DFT results

[rMS-RPBEl] lanthanum iridium cobalt silicide LaIrCoSi2 in #119: DOS within ~0.2 eV of EF = 0.396 states/eV per atom